Computed values

rev-vdW-DF2 run on cyclo-CH2CH2CH2CH2CH2CH2CHCH adsorbed on Rh(100) (remark: this method missed its lab check on binding energies) finished: harmonic free energy of adsorption at 10 Pa (200 °C) = -0.56 eV, harmonic free energy of adsorption at 10 Pa (300 °C) = -0.28 eV, harmonic free energy of adsorption at 10 Pa (400 °C) = 0.00 eV
optB88-vdW//rev-vdW-DF2 run on Cu(dmap)2 adsorbed on Al/Cu-terminated θ-CuAl2(101), dmap: 1-dimethylamino-2-propoxide (remark: the same calculation in rev-vdW-DF2 missed its lab check on binding energies; a bond is so stretched that an adsorbate may be little more than its pieces; some starts fell apart, so it may be short-lived) finished: harmonic free energy of adsorption at 10 Pa (200 °C) = -2.93 eV, harmonic free energy of adsorption at 10 Pa (300 °C) = -2.65 eV, harmonic free energy of adsorption at 10 Pa (400 °C) = -2.37 eV
r²SCAN+rVV10//rev-vdW-DF2 run on N(CH3)3 adsorbed on Al-terminated NiAl(100) (remark: the same calculation in rev-vdW-DF2 missed its lab check on binding energies) finished: harmonic free energy of adsorption at 10 Pa (200 °C) = 0.02 eV, harmonic free energy of adsorption at 10 Pa (300 °C) = 0.28 eV, harmonic free energy of adsorption at 10 Pa (400 °C) = 0.53 eV
r²SCAN+rVV10//rev-vdW-DF2 run on CO2 adsorbed on the Al/Cu-terminated (001) surface of η2-CuAl, indexed with b < c < a (remark: the same calculation in rev-vdW-DF2 missed its lab check on binding energies) finished: harmonic free energy of adsorption at 10 Pa (200 °C) = -0.44 eV, harmonic free energy of adsorption at 10 Pa (300 °C) = -0.19 eV, harmonic free energy of adsorption at 10 Pa (400 °C) = 0.06 eV
RPBE//rev-vdW-DF2 run on MoOI3 adsorbed on tetragonal MoSi2(110) with mixed Mo/Si termination (remark: the same calculation in rev-vdW-DF2 missed its lab check on binding energies) finished: harmonic free energy of adsorption at 10 Pa (200 °C) = -1.79 eV, harmonic free energy of adsorption at 10 Pa (300 °C) = -1.47 eV, harmonic free energy of adsorption at 10 Pa (400 °C) = -1.16 eV
optB88-vdW//rev-vdW-DF2 run on CH3F adsorbed on Ir(100) (remark: the same calculation in rev-vdW-DF2 missed its lab check on binding energies) finished: harmonic free energy of adsorption at 10 Pa (200 °C) = 0.70 eV, harmonic free energy of adsorption at 10 Pa (300 °C) = 0.89 eV, harmonic free energy of adsorption at 10 Pa (400 °C) = 1.08 eV
rev-vdW-DF2 run on Al(N(CH3)2)3 on the Al/Ru-terminated RuAl(110) surface (remark: this method missed its lab check on binding energies) finished: harmonic free energy of adsorption at 10 Pa (200 °C) = -1.40 eV, harmonic free energy of adsorption at 10 Pa (300 °C) = -1.07 eV, harmonic free energy of adsorption at 10 Pa (400 °C) = -0.74 eV
RPBE//rev-vdW-DF2 run on adsorbed PF3 on Al-terminated Ni2Al3(10-11) (remark: the same calculation in rev-vdW-DF2 missed its lab check on binding energies; an adsorbate has partly split; some starts fell apart, so it may be short-lived) finished: harmonic free energy of adsorption at 10 Pa (200 °C) = 0.01 eV, harmonic free energy of adsorption at 10 Pa (300 °C) = 0.26 eV, harmonic free energy of adsorption at 10 Pa (400 °C) = 0.49 eV
r²SCAN+rVV10//rev-vdW-DF2 run on cyclo[CH(CH3)CH2CH2CH2CH2] on Al-terminated D0₂₃-type ZrAl3(110) (remark: the same calculation in rev-vdW-DF2 missed its lab check on binding energies) finished: harmonic free energy of adsorption at 10 Pa (200 °C) = 0.72 eV, harmonic free energy of adsorption at 10 Pa (300 °C) = 0.96 eV, harmonic free energy of adsorption at 10 Pa (400 °C) = 1.19 eV
optB88-vdW//rev-vdW-DF2 run on HN(CH3)2 on a ScSi(010) surface terminated by both Sc and Si atoms (indexed with c < a < b) (remark: the same calculation in rev-vdW-DF2 missed its lab check on binding energies) finished: harmonic free energy of adsorption at 10 Pa (200 °C) = -0.02 eV, harmonic free energy of adsorption at 10 Pa (300 °C) = 0.22 eV, harmonic free energy of adsorption at 10 Pa (400 °C) = 0.46 eV
rev-vdW-DF2 run on adsorbed CH3F on Si-terminated Mo5Si3(110) (remark: this method missed its lab check on binding energies) finished: harmonic free energy of adsorption at 10 Pa (200 °C) = 0.76 eV, harmonic free energy of adsorption at 10 Pa (300 °C) = 0.95 eV, harmonic free energy of adsorption at 10 Pa (400 °C) = 1.13 eV
optB88-vdW//rev-vdW-DF2 run on ring fragment cyclo[C(CH3)(SiCl3)CHCHCHCH] on Si-terminated ZrSi2(021), axes c < a < b (remark: the same calculation in rev-vdW-DF2 missed its lab check on binding energies) finished: harmonic free energy of adsorption at 10 Pa (200 °C) = 0.27 eV, harmonic free energy of adsorption at 10 Pa (300 °C) = 0.57 eV, harmonic free energy of adsorption at 10 Pa (400 °C) = 0.87 eV